Calculated properties

Within r2SCAN+rVV10, AuCa2Sb in Amm2, #38 is found to have an electrons per atom (filled shells, Au 5d) of 9.8, a band centre from the Fermi level (filled shells, Au 5d) of -4.34 eV, an electrons per atom (filled shells, Sb 5s) of 1.8, a band centre from the Fermi level (filled shells, Sb 5s) of -8.95 eV, an electrons per atom (filled shells, Sb 5p) of 4.8 and a band centre from the Fermi level (filled shells, Sb 5p) of -1.89 eV.

Within r2SCAN, Sn3AgY2 in Fmmm, #69 is found to have an electrons per atom (filled shells, Sn 5p) of 2.9 and a band centre from the Fermi level (filled shells, Sn 5p) of -3.16 eV.